Computed values

Calculations on Zn$_2$OSe(110) [I$\bar{4}$2d, no. 122] (3.6 Å film) with DFT (r2SCAN) yield a surface energy per unit area of 0.36 J m-2.
Calculations on germanium on the lead site in HPb$_2$PF$_{10}$ [P$\bar{1}$, no. 2] (1 in 4) with DFT (r2SCAN) (remark: doubtful: it includes the strain energy of another functional's geometry) yield an energy of substitution of 1.49 eV.